Formula  Space group  System  Method  Remark  Principal ³⁵Cl hyperfine value (smallest in size) [MHz]  Principal ³⁵Cl hyperfine value (middle in size) [MHz]  Principal ³⁵Cl hyperfine value (largest in size) [MHz]
monoclinic zirconium dioxide  P2_1/c  Cl-Hf pair (Cl_O–Hf_Zr), charge 0, spin 1/2, on the O site with 3 Zr at a mean 2.09 Å, about C1 symmetry, nucleus: Cl with 1 Hf at 2.42 Å, 2 Zr at 2.44 to 2.59 Å and 3 O at 2.65 to 2.70 Å, part of the defect, 2.44 Å from the atom with the most spin  HSE06  the isotropic part lacks core polarization; in a test radical the isotropic part was over 25% off the all-electron value  -2.09  -2.93  -3.62